| Formula | Space group | Theory | Fermi-level DOS projected onto Hf 5d orbitals (per eV per Hf atom) | Fermi-level DOS projected onto Si 3p orbitals (per eV per Si atom) |
|---|---|---|---|---|
| dihafnium silicide (Hf2Si) | #194 | r2SCAN meta-GGA | 0.31 | 0.065 |